Simulation summary

Crystal; Space group; Case; Theory; Remark; Result
monoclinic HfO2; P21/c; interstitial W, in its lowest form at each charge; DFT-HSE06; not checked against measurements; "charge-state +2 relaxation volume, Fermi level pinned to the valence band edge 13.5 Å^3; charge-state +2 relaxation volume, Fermi level pinned to the conduction band edge 13.6 Å^3; slope of defect formation energy vs. (001) biaxial tensile strain, charge state +2, Fermi level at VBM -142 meV/%; dE_f/dε (uniaxial stress ∥ [100], tensile ε > 0, q = +2, E_F = E_VBM) -13 meV/%"
Al(CH3)3 adsorbed on the Al-terminated Al3Ti(110) surface pre-covered by 6.4 I nm⁻²; -; lateral cell area: 1.4 nm²; RPBE//rev-vdW-DF2; "the same calculation in rev-vdW-DF2 missed its lab check on clean surfaces; the layer has a lower arrangement that the search missed"; E_ads (negative if bound) 0.13 eV
bare RuAl(110); -; "C atom (bonded to H, 2 C and Zr; one of 5 alike) of intact adsorbed ZrCp(NMe2)3, coverage 1.00 per nm²"; PBEsol ΔSCF on r2SCAN+rVV10 geometries; "not checked against measurements; the hole is probably overscreened in this small cell; a charge-transfer final state, so the main line may lie higher"; core-level C 1s binding-energy shift (relative to C bonded to H, 2 C and Zr in gaseous ZrCp(NMe2)3, after adding the adsorbate-free surface's work function) -0.12 eV
heavily bromine-doped ZnSe (F-43m, 1.4×10²¹ dopant atoms/cm³ on 6.25% of the selenium sites); -; periodically doped with neutral impurities, r2SCAN cell parameters from before doping, excluding SOC; LAK on r2SCAN geometries; "not checked against measurements; the sampled k-points may miss some valleys"; E_F − E_CBM of the pure host at equal electron concentration with a homogeneous compensating background charge 1.235 eV
HfSi2 (hafnium disilicide); No. 63; (110) surface, C49-type, c < a < b, 17.7-Å slab, Si-terminated on both faces, cut at a 0.70 Å plane spacing, reconstructed surface cell 3.64 Å × 15.05 Å, one face, Si at a depth of 0.61 Å from the outermost atom; DFT-r2SCAN; "r2SCAN probably overstates the clean faces' magnetism; may depend on the slab's thickness; the slab may have begun to change phase, so it may depend on the thickness"; "Bader charge -0.66 e; shortest Si-Si distance, lower of its 2 distinct values 2.325 Å; shortest Si-Si distance, higher of its 2 distinct values 2.328 Å; magnetic moment on the atom 0.00 Bohr magnetons"
(0001) surface of β-Si3N4 covered with NH2 (6.0 nm⁻²) and NH (6.0 nm⁻²); -; "reaction N-Ta(NMe2)4* + NH3 + NH3 → N-Ta(NH2)(NMe2)3* + HNMe2 + NH3 (co-reactant's ligand exchange; following N-H* + Ta(NMe2)5 → N-Ta(NMe2)4* + HNMe2; the grafted Ta is bonded to one NH of the surface), lateral cell size 1.50 nm²"; rev-vdW-DF2//r2SCAN+rVV10; r2SCAN+rVV10 missed its lab check on barriers; "E_a (from the adsorbed state) 0.97 eV; transition-state energy relative to the separated reactants 0.54 eV; reverse activation barrier, highest minimum-to-saddle-point rise 1.20 eV; overall E_a (max. rise from any state to a later state, incl. desorption) 0.97 eV"
reaction Ni(tmeda)Cl2(g) + H2O(g) → Ni(s) + tmeda(g) + 1/2 O2(g) + 2 HCl(g); -; tmeda: tetramethylethylenediamine; r2SCAN+rVV10//rev-vdW-DF2; this method missed its lab check, putting depositions too far uphill; "ZPE-uncorrected reaction energy (electronic energies only) 3.90 eV; thermodynamic driving force as ΔG of reaction at 200 °C, each gas at 1 bar 2.47 eV; thermodynamic driving force as ΔG of reaction at 300 °C, each gas at 1 bar 2.23 eV; thermodynamic driving force as ΔG of reaction at 400 °C, each gas at 1 bar 1.99 eV"
interstitial N2 molecule in amorphous In-Ga-Zn oxide (In:Ga:Zn = 2:1:1); -; at a site beside a void where it rests at charge 0 as an N2 molecule, with N bonded to In at 2.51 Å, and N bonded to Zn at 2.38 Å, In at 2.62 Å, Fermi level at the conduction band minimum, against N2 gas; DFT-HSE06; "a learned potential made the glass; not checked against measurements; without dispersion; one site in one model"; formation energy of the defect in the 0 charge state 1.62 eV